PBE run on PdNi2Sn2 (Pmma) finished: max. atomic spin moment ms = 0.000 μ_B
PBE0@PBE run on Mg2H2GeO5 (Imm2), [010]–[001] shear strain: +1.5% finished: computed Eg (direct) = 6.534 eV
RPBE run on In2NBr (R3m), at 4 GPa finished: computed Eg = 0.43 eV
rev-vdW-DF2 run on SnZr2WS8 (P3m1) finished: formation energy from the elements = -1.09 eV/atom
PET-OMat-S (machine-learned potential) run on VNbO4 (Cmmm), -1.6% biaxial strain in the (001) plane finished: atomic volume = 11.4 Å³/atom
PBEsol run on CsLiNb2O6 (R32) finished: formation energy from the elements = -2.43 eV/atom
MACE-MPA-0 (machine-learned potential) run on LaY3O6 (R3), R3 configuration, 50% heteroatomic pairs finished: atomic volume = 15.6 Å³/atom
PBE run on GaAlNP (Pmm2), -1% biaxial strain in the (001) plane (remark: doubtful) finished: D(E) averaged from about 0.2 eV below to about 0.2 eV above EF = 0.052 states/eV per atom
PBE run on HgBiO2 (P4mm), pressure: 4 GPa finished: atomic volume = 17.3 Å³/atom
MACE-MPA-0 (machine-learned potential) run on Ga6PN5 (P31m) finished: atomic volume = 13.0 Å³/atom
revPBE run on Ga3TeSeS, nanosheet finished: ionization energy = 5.54 eV
GFN1-xTB (tight binding) run on B5N4P (R3m), (0001)-plane biaxial strain: -1.5% finished: atomic volume = 6.8 Å³/atom
SevenNet-l3i5 (machine-learned potential) run on Ba2ZrSnO6 (P4/mmm), in the Sr2ZrSnO6 lattice finished: single-crystal elastic constant C44 = 90.65 GPa
PET-OMat-S (machine-learned potential) run on Co4NiSi10 (I4/m), (001)-plane biaxial strain: -0.75% finished: atomic volume = 12.8 Å³/atom
r²SCAN+rVV10 run on TaMoPt2Se8 (P-6m2), uniaxial ε_[1-100] = +1.6%, ε⊥ = 0 finished: D(E) averaged from about 0.4 eV below to about 0.4 eV above EF = 0.521 states/eV per atom, strain-induced change in total energy = 1.936 meV atom⁻¹, uniaxial tensile stress (negative in compression) = 1.873 GPa
PBEsol run on SbNbO4 (Cmmm) finished: computed Eg (direct) = 0.482 eV [observed: SbNbO4 (Pna21): band gap = 3.1 eV (powder)]